DFT results

Crystal & Space group & Case & Functional & Mean distance from C to its 6 nearest neighbours [Å] \\
\hline
HfTiC2 & No. 12 & - & PBE & 2.253 \\
Ti2Ta2CN & Cmm2 & 2 + 2 superlattice & PBE & 2.137 \\